Simulation summary

* wz-AlN containing Mg and Hf at overall cation-site fractions of 12.5% and 12.5%, with the dopants filling consecutive (0001) cation layers in turn, no applied stress, Al36Mg6Hf6N48 supercell, polarization reversed uniformly by way of the layered hexagonal phase: GGA-PBEsol (remark: not checked against measurements) switching barrier 141.6 meV per formula unit, energy of the reversed state relative to the start, with the dopants left in place -0.1 meV per formula unit, spontaneous polarization (half the charge switched along c) 126.4 μC/cm²
* (Li, Si)-codoped w-GaN with Li on 8.33% and Si on 16.7% of cation sites, no applied stress, one quasirandom Ga36Si8Li4N48 supercell, single-domain homogeneous reversal by way of the h-BN-type structure: r2SCAN+rVV10 (remark: not checked against measurements) switching barrier 478.1 meV per formula unit, energy of the reversed state relative to the start, with the dopants left in place -1.4 meV per formula unit, spontaneous polarization (half the charge switched along c) 139.2 μC/cm²
* Al0.75Sc0.25N (wurtzite), Si content 6.25% of cation sites, compensating cation vacancies 2.08% of cation sites, (0001) film under -2% biaxial strain, one quasirandom Al32Sc12Si3N48 supercell, lowest of the unconstrained polarization-reversal paths found, 48 f.u. reversed: LDA (remark: not checked against measurements) switching barrier 74.1 meV per formula unit
* polar orthorhombic (Pca21) Hf0.5Zr0.5O2 with uncompensated vacancies on 3.12% of the O sites, (001) film at -2% biaxial strain, one quasi-random Hf16Zr16O62 cell, uniform polarization reversal through the tetragonal structure: LDA (remark: not checked against measurements) switching barrier 57.6 meV per formula unit, energy of the reversed state relative to the start, with the dopants left in place 0.6 meV per formula unit, spontaneous polarization (half the charge switched along c) 63.7 μC/cm²